Calculated properties

Task: estimate the r²SCAN shifted to the HSE06 gap result for Na₂B₂Se₇ (C2/c).
Answer: computed absorption onset energy minus bandgap 0.25 eV, E_onset (direct absorption, α = 10/μm) 3.08 eV, optical absorption coefficient for vertical transitions at a wavelength of 589 nm 0.00 per μm and photovoltaic efficiency limit of a 0.5 μm film from direct optical transitions 7.6 %

Task: estimate the r²SCAN+U shifted to the HSE06 gap result for Sr2LaWO6 (C2/m).
Answer: computed absorption onset energy minus bandgap 1.33 eV, E_onset (direct absorption, α = 10/μm) 2.76 eV, optical absorption coefficient for vertical transitions at a wavelength of 589 nm 0.36 per μm and photovoltaic efficiency limit of a 0.5 μm film from direct optical transitions 9.0 %

Q: What does r²SCAN+rVV10 shifted to the HSE06 gap give for PuOCl₂ (Immm)?
A: The computed absorption onset energy minus bandgap is 0.96 eV, the E_onset (direct absorption, α = 10/μm) is 3.24 eV, the optical absorption coefficient for vertical transitions at a wavelength of 589 nm is 0.00 per μm and the photovoltaic efficiency limit of a 0.5 μm film from direct optical transitions is 2.6 %.

Q: What does r²SCAN+rVV10 shifted to the HSE06 gap give for Tl₃Tm₂SbS₆ (C2/m) (remark: 4f levels left out)?
A: The computed absorption onset energy minus bandgap is 0.41 eV, the E_onset (direct absorption, α = 10/μm) is 2.29 eV, the optical absorption coefficient for vertical transitions at a wavelength of 589 nm is 7.2 per μm and the photovoltaic efficiency limit of a 0.5 μm film from direct optical transitions is 19.6 %.